Within rigid-ion Morse (force field), Ba3ZrTi2O9 in Pmm2 (+3% biaxial strain in the (010) plane) (remark: doubtful) is found to have an elastic strain energy of 20.16 meV atom⁻¹ and an average in-plane normal stress (+ tensile, − compressive) of 7.295 GPa.